Simulation summary

According to r2SCAN, U2Co3Si (P63/mmc) (remark: metallic, and in good metals electrons carry most of the heat) has a bulk over shear modulus of 2.19, a longitudinal sound speed of 4.72 km/s, a transverse sound speed of 2.51 km/s, a mean sound speed of 2.81 km/s, a Debye temperature of 346 K and a minimum lattice thermal conductivity of 0.93 W/(m K).
At the r2SCAN+U+rVV10 level, WO3N2H4 (P3221) shows a bulk over shear modulus of 1.68, a longitudinal sound speed of 3.70 km/s, a transverse sound speed of 2.13 km/s, a mean sound speed of 2.37 km/s, a Debye temperature of 342 K and a minimum lattice thermal conductivity of 1.0 W/(m K).
At the r2SCAN level, Ba2MgCu3As4 (P-4m2) (remark: metallic, and in good metals electrons carry most of the heat) shows a bulk over shear modulus of 1.75, a longitudinal sound speed of 4.35 km/s, a transverse sound speed of 2.47 km/s, a mean sound speed of 2.75 km/s, a Debye temperature of 297 K and a minimum lattice thermal conductivity of 0.68 W/(m K).
At the r2SCAN level, Fe2Ni3 (C2/m) (remark: metallic, and in good metals electrons carry most of the heat) shows a bulk over shear modulus of 2.69, a longitudinal sound speed of 5.88 km/s, a transverse sound speed of 2.93 km/s, a mean sound speed of 3.29 km/s, a Debye temperature of 439 K and a minimum lattice thermal conductivity of 1.3 W/(m K).
At the r2SCAN level, MnFeB2 (No. 11) (remark: metallic, and in good metals electrons carry most of the heat) shows a bulk over shear modulus of 1.28, a longitudinal sound speed of 8.48 km/s, a transverse sound speed of 5.24 km/s, a mean sound speed of 5.78 km/s, a Debye temperature of 852 K and a minimum lattice thermal conductivity of 2.6 W/(m K).
According to r2SCAN, Co5Pt2 (No. 12) (remark: metallic, and in good metals electrons carry most of the heat) has a bulk over shear modulus of 2.64, a longitudinal sound speed of 4.98 km/s, a transverse sound speed of 2.50 km/s, a mean sound speed of 2.80 km/s, a Debye temperature of 362 K and a minimum lattice thermal conductivity of 1.0 W/(m K).
At the r2SCAN level, SrInAl (No. 12) (remark: metallic, and in good metals electrons carry most of the heat) shows a bulk over shear modulus of 1.47, a longitudinal sound speed of 4.24 km/s, a transverse sound speed of 2.53 km/s, a mean sound speed of 2.80 km/s, a Debye temperature of 276 K and a minimum lattice thermal conductivity of 0.57 W/(m K).
According to r2SCAN, VCrMnGa (No. 216) (remark: metallic, and in good metals electrons carry most of the heat) has a bulk over shear modulus of 1.27, a longitudinal sound speed of 6.09 km/s, a transverse sound speed of 3.78 km/s, a mean sound speed of 4.16 km/s, a Debye temperature of 527 K and a minimum lattice thermal conductivity of 1.4 W/(m K).
At the r2SCAN level, Mg3HfIn4 (No. 139) (remark: metallic, and in good metals electrons carry most of the heat) shows a bulk over shear modulus of 2.54, a longitudinal sound speed of 3.71 km/s, a transverse sound speed of 1.89 km/s, a mean sound speed of 2.11 km/s, a Debye temperature of 225 K and a minimum lattice thermal conductivity of 0.53 W/(m K).
At the r2SCAN level, YPt5 (No. 191) (remark: metallic, and in good metals electrons carry most of the heat) shows a bulk over shear modulus of 2.56, a longitudinal sound speed of 4.39 km/s, a transverse sound speed of 2.23 km/s, a mean sound speed of 2.50 km/s, a Debye temperature of 283 K and a minimum lattice thermal conductivity of 0.72 W/(m K).
At the r2SCAN+U level, BiMg2CrO6 (No. 63) shows a bulk over shear modulus of 2.52, a longitudinal sound speed of 5.11 km/s, a transverse sound speed of 2.60 km/s, a mean sound speed of 2.92 km/s, a Debye temperature of 367 K and a minimum lattice thermal conductivity of 1.0 W/(m K).
At the r2SCAN level, Y2CdGe2 (No. 127) (remark: metallic, and in good metals electrons carry most of the heat) shows a bulk over shear modulus of 1.54, a longitudinal sound speed of 4.82 km/s, a transverse sound speed of 2.84 km/s, a mean sound speed of 3.15 km/s, a Debye temperature of 333 K and a minimum lattice thermal conductivity of 0.74 W/(m K).
At the r2SCAN level, Sr3Zn2Ga4 (No. 12) (remark: metallic, and in good metals electrons carry most of the heat) shows a bulk over shear modulus of 2.04, a longitudinal sound speed of 3.73 km/s, a transverse sound speed of 2.03 km/s, a mean sound speed of 2.26 km/s, a Debye temperature of 229 K and a minimum lattice thermal conductivity of 0.50 W/(m K).
At the r2SCAN level, V4WRh5 (Pmmm) (remark: metallic, and in good metals electrons carry most of the heat) shows a bulk over shear modulus of 2.32, a longitudinal sound speed of 5.92 km/s, a transverse sound speed of 3.10 km/s, a mean sound speed of 3.47 km/s, a Debye temperature of 431 K and a minimum lattice thermal conductivity of 1.2 W/(m K).
At the r2SCAN+rVV10 level, W3MoS8 (No. 187) shows a bulk over shear modulus of 1.42, a longitudinal sound speed of 4.10 km/s, a transverse sound speed of 2.47 km/s, a mean sound speed of 2.73 km/s, a Debye temperature of 310 K and a minimum lattice thermal conductivity of 0.73 W/(m K).
According to r2SCAN+rVV10, C12H13BrO3 (No. 4) has a bulk over shear modulus of 1.98, a longitudinal sound speed of 3.59 km/s, a transverse sound speed of 1.98 km/s, a mean sound speed of 2.20 km/s, a Debye temperature of 314 K and a minimum lattice thermal conductivity of 0.96 W/(m K).